First-principles data

| Compound | Symmetry | Case | Method | Remark | Result |
|---|---|---|---|---|---|
| Os | P63/mmc | free-standing 1.65 nm diameter [10-10] nanowire, 72 atoms per repeat, 300 K, current along the wire | RPBE on rescaled r2SCAN geometries | not checked against measurements; the k-mesh may miscount a channel | ballistic conductance (Fermi level shifted by -0.2 eV) 12.8 G₀; ballistic conductance (Fermi level shifted by -0.1 eV) 13.8 G₀; ballistic conductance (Fermi level shifted by +0.1 eV) 12.1 G₀; ballistic conductance (Fermi level shifted by +0.2 eV) 13.1 G₀ |
| Rh | No. 225 | boron atoms inserted at random interstitial positions, defect-to-lattice-site ratio 5.8:100, frozen ions, orientationally averaged | LDA + Kubo-Greenwood on PBEsol geometries | not checked against measurements | residual resistivity 8.6 μΩ cm; residual resistivity per defect concentration 1.5 μΩ cm per % of sites |